Calculations on AuCuBa2 (P6_3/mmc, No. 194) with WC yield a density of electronic states g(E) within roughly 0.4 eV on either side of the Fermi level of 0.767 states/eV per atom.